Calculated properties

pyrite-type MgTe2
functional: diffusion Monte Carlo on cohesion (with LDA's fixed nodes, against r²SCAN)
diffusion Monte Carlo correction to the cohesive energy: 0.06 eV per atom

AlSi2C2N in P63mc
functional: diffusion Monte Carlo on cohesion (with LDA's fixed nodes, against r²SCAN)
diffusion Monte Carlo correction to the cohesive energy: 0.08 eV per atom

AsF5 in R32
functional: diffusion Monte Carlo on cohesion (with LDA's fixed nodes, against r²SCAN+rVV10)
diffusion Monte Carlo correction to the cohesive energy: 0.04 eV per atom

CaF2 in Fm-3m
functional: diffusion Monte Carlo on cohesion (with LDA's fixed nodes, against r²SCAN)
diffusion Monte Carlo correction to the cohesive energy: -0.09 eV per atom

Be7C2N2 in Fd-3m
functional: diffusion Monte Carlo on cohesion (with LDA's fixed nodes, against r²SCAN+rVV10)
diffusion Monte Carlo correction to the cohesive energy: -0.37 eV per atom

Ca3Al2As4 in Pnnm
functional: diffusion Monte Carlo on cohesion (with LDA's fixed nodes, against r²SCAN+rVV10)
diffusion Monte Carlo correction to the cohesive energy: -0.36 eV per atom

SiB2CS2 in R3m
functional: diffusion Monte Carlo on cohesion (with LDA's fixed nodes, against r²SCAN+rVV10)
diffusion Monte Carlo correction to the cohesive energy: -0.14 eV per atom

LiScO2 in I41/amd
functional: diffusion Monte Carlo on cohesion (with LDA's fixed nodes, against r²SCAN)
diffusion Monte Carlo correction to the cohesive energy: 0.00 eV per atom

Be3Al2C3 in R3m
functional: diffusion Monte Carlo on cohesion (with LDA's fixed nodes, against r²SCAN)
diffusion Monte Carlo correction to the cohesive energy: -0.17 eV per atom

CaAl2C2 in P-3m1
functional: diffusion Monte Carlo on cohesion (with LDA's fixed nodes, against r²SCAN)
diffusion Monte Carlo correction to the cohesive energy: -0.07 eV per atom

B2O3 in R-3c
functional: diffusion Monte Carlo on cohesion (with LDA's fixed nodes, against r²SCAN)
diffusion Monte Carlo correction to the cohesive energy: 0.00 eV per atom

RbCl4F5 in I4/m
functional: diffusion Monte Carlo on cohesion (with LDA's fixed nodes, against r²SCAN)
diffusion Monte Carlo correction to the cohesive energy: -0.11 eV per atom

Cs3SI in P4/nmm
functional: diffusion Monte Carlo on cohesion (with LDA's fixed nodes, against r²SCAN)
diffusion Monte Carlo correction to the cohesive energy: 0.11 eV per atom

As2O3F4 in C2/c
functional: diffusion Monte Carlo on cohesion (with LDA's fixed nodes, against r²SCAN)
diffusion Monte Carlo correction to the cohesive energy: 0.05 eV per atom